DFT results

AuBr, sheet, -1% biaxial strain in its plane by SevenNet-l3i5 (machine-learned potential) (remark: doubtful: it relaxed to a cell whose proportions differ from the given one's by over 8%) → lowest zone-centre optic mode frequency (negative when imaginary) 29.92 cm^-1